At the LAK level, L12 Pt₃Y shows a calculated bandgap energy of 0.00 eV. At the HSE level, orthorhombic Ag₂RaSiS₄ (I222, no. 23) (+2.4% [010]/[001] shear strain) shows a calculated bandgap energy of 2.05 eV.